{"compound": "Bi2Mg4O9", "space_group": "P-3c1, No. 165", "method": "r²SCAN", "shear modulus [GPa]": 77, "Young's modulus [GPa]": 195}
{"compound": "IrPt3Sn4(10-11) slab", "space_group": "P-3m1, No. 164", "method": "r²SCAN", "work function [eV]": 4.50}
{"compound": "SrCaAlSbO6", "space_group": "Pc, No. 7", "method": "r²SCAN", "electronic permittivity by r2SCAN": 3.65}
{"compound": "InAlN2", "space_group": "P1, No. 1", "method": "r2SCAN+rVV10", "volume [Å³ per atom]": 12.7}
{"compound": "Ba7I2F12", "space_group": "I4/mmm", "method": "r²SCAN", "volume [Å³ per atom]": 22.9}
{"compound": "BaCaPt4", "space_group": "F-43m, No. 216", "method": "PBEsol", "bulk modulus [GPa]": 134}
{"compound": "SrCaSi2P4", "space_group": "I-4", "method": "HSEsol", "magnetic moment [μB per atom]": 0.00}
{"compound": "La2AlGeO6", "space_group": "C2/m", "method": "r²SCAN", "magnetic moment [μB per atom]": 0.00}
{"compound": "CuHgZnAlTe4", "space_group": "I-4", "system": "(103) surface", "method": "r2SCAN+rVV10", "surface energy [J/m²]": 0.50}
{"compound": "TaAsO4", "space_group": "P21/c", "method": "r²SCAN", "formation energy [eV per atom]": -2.30}
{"compound": "Ge2V2O7(11-1) slab", "space_group": "C2/c, No. 15", "method": "r2SCAN+U", "ionization energy [eV]": 5.53}
{"compound": "Zn5Ga10Se12S8", "space_group": "I-4, No. 82", "method": "r2SCAN+rVV10", "formation energy [eV per atom]": -0.80}
{"compound": "LiCuCdSiSe4", "space_group": "I-4, No. 82", "method": "r2SCAN+rVV10", "volume [Å³ per atom]": 23.0}
{"compound": "MoSi2-type HfPd2", "system": "neutral Pd monovacancy", "method": "r2SCAN with the RPA's correction", "energy of a vacancy of Pd with the RPA's correction [eV]": 2.28}
{"compound": "LiBa4SbTe3(11-20) slab", "space_group": "P3m1, No. 156", "method": "HSE06, as a correction to r2SCAN+rVV10", "remark": "a learned potential puts a cut that couldn't be used 0.14 J/m² lower", "ionisation energy by HSE06 [eV]": 3.79, "electron affinity by HSE06 at the most stable face [eV]": 2.20}
{"compound": "Sb2Te3", "space_group": "Pnma, No. 62", "method": "the study of doping limits (r2SCAN+rVV10, against HSE06's band edges)", "n-type doping limit below the conduction-band bottom [eV]": 0.29}